Simulation summary

Zn2SnO6C (P21/m) / r2SCAN+rVV10 / E_f: -1.57 eV per atom
RuAlO3 (P2/c) / r²SCAN / calculated band gap: 0.00 eV
Ag5SbPON (P21) / r2SCAN+rVV10 / E_f: -0.20 eV per atom
Al2ZnGeSe6 (P1) / r2SCAN+rVV10 / calculated Eg^dir: 0.64 eV
Ba2Tc2O11P2 (R-3m) / HSE / E_f: -2.31 eV per atom
N3S3Cl3 (P21/m), scheme: MBD, parts: molecules / HSE06+TS (on r2SCAN+D3's structures) / TS-corrected HSE06 lattice energy E_latt: 65.2 kJ/mol
Fe9Mg3O16 (I-42d) / r2SCAN+U / volume: 10.9 Å³/atom
ZrCrCoO5 (P-1) / r2SCAN+U / magnetic moment: 0.12 μB per atom
CoPrO3 (Cmcm) / r2SCAN+U (remark: 4f levels left out) / calculated band gap: 1.44 eV
Ca3GeS5 (Pnma) / r²SCAN / volume: 23.1 Å³/atom
Mn3SiSe5 (I-4m2) / r2SCAN+rVV10 / magnetic moment: 0.00 μB per atom
SrCuO2 (P42/mmc) / HSE / E_f: -1.73 eV per atom
RuBiO5 (R-3c) / r2SCAN+rVV10 (remark: the magnetic order is undecided) / maximum magnetic moment on an individual atom: 0.42 μ_B / Js: 0.13 T / magnitude of the spin polarisation of the Fermi-level density of states: 63 % / ferromagnetic stabilization energy relative to the lowest competing magnetic order: 1 meV per magnetic atom
Ni2CaSiH (Cmcm) / r²SCAN / mass per unit volume: 4.93 g/cm3 / energy relative to competing phases: 2 meV/atom / cohesive energy per atom: 4.27 eV per atom / density of states at the Fermi energy: 0.30 per eV per atom
CdHg2O2 (C2/m) / r²SCAN / E_f: -0.66 eV per atom
Sc4C3 (I-43d) / AFQMC on cohesion (with the RPA's size correction) / E_coh (AFQMC): 6.05 eV per atom / proportion of the cohesion energy arising from correlation effects: 40 %
CuAlCrO4 (C2/c), start: HSE06 / spin-polarised G₀W₀@HSE06 / height of the lowest empty d state above the conduction band bottom from one-shot GW on top of HSE06: 0.00 eV
Al3InN4 (P21) / r²SCAN / volume: 11.5 Å³/atom
IrAsO5 (P-1) / r2SCAN+rVV10 / E_f: -0.91 eV per atom
IrMnB (Pm) / r²SCAN / E_f: -0.38 eV per atom
GaCl2F (C2/m) / r2SCAN+rVV10 / volume: 21.1 Å³/atom
AuZrMg2 (P3) / PET-OMat, harmonic, on a structure that the potential relaxed and DFT didn't / lowest Γ-point optical phonon frequency from a machine-learned potential (negative if imaginary): 21 cm-1 / highest Γ-point phonon frequency without LO-TO splitting (machine-learning potential): 317 cm-1 / MLIP-predicted frequency of the softest cell-doubling mode (negative for an unstable mode): 10 cm-1 / largest imaginary phonon frequency from a machine-learning potential (given as negative, 0 if none): 0 cm-1 / upper limit of the phonon spectrum predicted by an ML potential: 317 cm-1 / average vibrational frequency calculated with a machine-learned force field: 150 cm-1
Y3TmSe3S3 (I213) / r²SCAN / mass per unit volume: 4.74 g/cm3 / energy relative to competing phases: 21 meV/atom
GaRh2B (P-3m1) / r²SCAN / bulk modulus: 193 GPa
Mg2Gd2O5 (P-3m1) / r²SCAN / E_f: -3.32 eV per atom
In3WN5 (P21) / r²SCAN / E_f: -0.14 eV per atom
C15 YFe2 (Fd-3m) / the calculation of magnetocrystalline anisotropy (cubic symmetry alone, to second order) / magnetic anisotropy constant K (r²SCAN, self-consistent): 0.00 MJ/m³ / MAE per magnetic atom (r2SCAN, self-consistent): 0.000 meV / self-consistent r2SCAN anisotropy field: 0.0 T / self-consistent r2SCAN energy-product limit: 0 kJ/m³ / hardness parameter κ from self-consistent r2SCAN calculations: 0.00
RhTaGe (Pnma) / r2SCAN+D4 / calculated band gap: 0.00 eV
Ga3Co2 (P-3m1) / r²SCAN / bulk modulus: 141 GPa
FeCoAl2 (I4/mmm) / r²SCAN / E_f: -0.37 eV per atom
AlB2-type UB2 / r²SCAN (remark: the magnetic order is undecided) / maximum magnetic moment on an individual atom: 1.02 μ_B / Js: 0.42 T / magnitude of the spin polarisation of the Fermi-level density of states: 20 % / ferromagnetic stabilization energy relative to the lowest competing magnetic order: 2 meV per magnetic atom
Ti2FeN (P4/nmm) / r²SCAN / E_f: -1.08 eV per atom